Computed values

Task: estimate the r²SCAN result for Sc2Hf3Pt3Cu2Sn5 (C2).
Answer: net magnetic moment 0.00 μB/atom